Simulation summary

At the PBEsol+D3(BJ) level, the Cl_Te defect (site 1 of 2) in La4AsTe3 (#139) (Cl doping level: 16.7%) shows a density of states within about 0.4 eV of the Fermi energy of 0.630 states/eV per atom.
According to r²SCAN+rVV10, a (11-20)-oriented MoRu4Co surface (#187) (5.4-Å-thick slab) has a work function of 4.52 eV.
According to PET-OMat-S (machine-learned potential), Ge substituting for Sb in YScSb2 (R-3m) (1 in 14) has a substitutional energy of 0.78 eV.
According to r²SCAN, the (110) surface of CaY5Ru4 (P4/mmm) (9.6 Å film) has a work function of 3.37 eV.
According to HISS, a (100)-oriented K3OBr surface (#127) (18.2-Å-thick slab) (remark: doubtful: it includes the strain energy of another functional's geometry) has a specific surface energy of 0.29 J m⁻².
At the HSE level, the neutral V_Ba defect (site 2 of 2) in Ba3Hf2ZrO9 (#164) (45-atom simulation cell) shows a calculated widest band gap in the vicinity of the Fermi level of 4.817 eV, a calculated electronic gap between occupied and empty levels of 0.000 eV, a total magnetization of the cell of 1.999 μ_B and a highest spin magnetic moment among all atomic sites of 0.112 μ_B.
According to GGA-PBEsol, the (001) surface of Au2Cu3Al2 (C2/m) (18.9 Å film) has a work function of 4.38 eV.
At the r²SCAN level, Pt8ZrSn7 (#12) (two solute atoms near each other) (remark: doubtful) shows a pair interaction energy (negative = attractive) of 0.003 eV.
According to r²SCAN, a neutral Si-on-In antisite in Rh2InSi (P4/mmm) (32-atom cell, from the pure elements) has a ΔE_f of 1.05 eV.
According to DFT-LDA, MoPd12Sn3 (#123) has a density of states within about 0.4 eV of the Fermi energy of 0.544 states/eV per atom, a spin polarisation near the Fermi level of 8.68 % and a highest spin magnetic moment among all atomic sites of 0.528 μ_B.
At the SevenNet-l3i5 (machine-learned potential) level, LiAgSb2O4 (#6) (remark: doubtful: it relaxed to a cell whose proportions differ from the given one's by over 8%) shows a mean atomic volume of 17.4 Å^3/atom.
According to GGA-PBEsol, a (010)-oriented TiTaMo4 surface (#65) (9.5-Å-thick slab) has a work function of 4.06 eV.